Computed values

the reaction Ru(chd)(CO)3* → Ru(CO)3* + chd* on Ru(10-15), chd: 1,3-cyclohexadiene by harmonic transition-state theory on optB88-vdW//rev-vdW-DF2 (remark: the same calculation in rev-vdW-DF2 missed its lab check on barriers; it probably has a faster way to split; DFT didn't follow the whole path) -> decadic logarithm of the forward rate coefficient in s⁻¹ at 200 °C 6.5, decadic logarithm of the forward rate coefficient in s⁻¹ at 300 °C 7.7, decadic logarithm of the forward rate coefficient in s⁻¹ at 400 °C 8.6, log10 of the reverse rate coefficient in s⁻¹ per surface site at 300 °C, for unit coverages of the reacting species -10.8, log10 of the reactive uptake coefficient per gas-surface collision at T = 300 °C 0.0
the reaction HCOOH* → HCOO* + H* on Mo(110) precovered with 5.3 Cl per nm², 1.12 nm² cell by harmonic transition-state theory on optB88-vdW//rev-vdW-DF2 (remark: the same calculation in rev-vdW-DF2 missed its lab check on clean surfaces' barriers; the layer rearranges into a higher form than its reference, and a lower one may exist; the barrier may be too high, as the path starts above the reactants' lowest state) -> decadic logarithm of the forward rate coefficient in s⁻¹ at 200 °C 9.6, decadic logarithm of the forward rate coefficient in s⁻¹ at 300 °C 10.4, decadic logarithm of the forward rate coefficient in s⁻¹ at 400 °C 11.0, log10 of the reverse rate coefficient in s⁻¹ per surface site at 300 °C, for unit coverages of the reacting species -1.9